RbGd2CuS4 (Cmcm) by HSE06 -> calculated least direct gap 2.09 eV
TaTeS (P21/m) by r2SCAN+D4 -> density 7.93 g/cm³, energy above competing phases 55 meV/atom, states at Fermi level 0.40 per eV per atom
RuRh8 (I4/mmm) by r2SCAN -> shear modulus 173 GPa, Young's modulus 433 GPa
Cu2BeSnSe4 (I-4) by r2SCAN -> density 5.50 g/cm³, energy above competing phases 19 meV/atom, cohesive energy 3.60 eV/atom